Computed values

formula & space group & theory & remark & formation enthalpy [eV atom⁻¹] \\
\hline
HgZnSe2 & P3m1 & PBE+D3(BJ) & doubtful: it includes the strain energy of another functional's geometry & -0.38 \\